Calculated properties

Compound	Symmetry	Case	Theory	Remark	Surface energy [J/m2]
AlB2-type B2Tb(11-20)	-	film thickness 8.0 Å	MACE-MPA-0 (machine-learned potential)	-	1.76
Pt5Ti3(1 1 0)	P4/mmm	film thickness 9.3 Å	hybrid DFT (HSE06)	doubtful: it includes the strain energy of another functional's geometry	1.69
MoV3(1 1 0)	Fm-3m	film thickness 4.2 Å	r²SCAN+SOC	doubtful: it includes the strain energy of another functional's geometry	2.80
Zr4TiZn5	P4/mmm	(110) surface, 6.9 Å film	DFT (r2SCAN)	-	1.84